crystal	symmetry	case	method	charge gap of the paramagnetic DMFT solution [eV]	DMFT mass renormalization	DMFT Sommerfeld coefficient per mole of formula units [mJ/(mol K²)]	DMFT persistent local moment [μ_B]	DMFT instantaneous local magnetic moment [μ_B]
CrNb8VO7	No. 123	double counting: following, bands: pbesol, kelvin: 600	PBEsol+DMFT at 600 K, paramagnetic	0.0	1.22	26.7	0.35	1.99